DFT results

SiO2 (P6222, No. 180), +0.5% (0001) biaxial strain by non-SCC DFTB (tight binding) => lowest optical phonon at the zone centre (negative if imaginary) -42.39 cm⁻¹
CdHgSSe (R3m, No. 160) by PET-OMAD-S (machine-learned potential) => lowest optical phonon at the zone centre (negative if imaginary) 24.26 cm⁻¹